Computed values

According to r2SCAN+rVV10, a C atom (bonded to 3 H and C; 1.9 Å above the adsorbate-free surface's top heavy atom) of intact adsorbed AlEt3 on pristine monoclinic HfO2(001) (adsorbate coverage of 0.95 per nm²) (remark: the surface is metastable, as it has a lower form; at best metastable, as a reacted form is lower) has a shortest C–H bond length of 1.09 Å, a longest C–H bond of 1.12 Å and a bond distance R(C–C) of 1.53 Å.